NiAgCu4(10-10) (P-3m1, #164), 6.7 Å thick layer / hybrid DFT (HSE06) / calculated band gap: 0.00 eV
InSn5Ge6Si4 (P1), far pair / hybrid DFT (HSE06) / calculated E_gap (HOMO-LUMO): 0.000 eV
Fe2ZnAl (I-4m2, #119) / PBEsol+SOC / net spin moment: 1.10 μB per atom
Fe4CoGa (P4/mmm, #123) / DFT (r2SCAN) / average DOS within approximately ±0.2 eV of the Fermi level: 0.556 states/eV per atom / spin polarization near the Fermi level: -43.50 % / maximum spin magnetic moment on a single atom: 2.918 μ_B
RbScS2O8 (P-3, #147) / hybrid DFT (HSE06) / calculated largest spacing between adjacent energy levels near the Fermi level: 6.228 eV / calculated E_gap (HOMO-LUMO): 6.228 eV
MgCdSTe(11-20) (R3m, #160), 4.3 Å thick layer / hybrid DFT (HSE06) / calculated lowest direct band-gap energy E_dir: 3.424 eV
Zr3GeN2 (P6_3/mmc, #194), substitutional Nb impurity at the Zr site (3-fold site), 1 out of 18 / r2SCAN+SOC (remark: doubtful: it includes the strain energy of another functional's geometry) / ΔE_sub: 1.05 eV
Y3Si(010) (Pnma, #62), 4.5 Å thick layer / SevenNet-l3i5 (machine-learned potential) / surface energy σ: 0.77 J/m2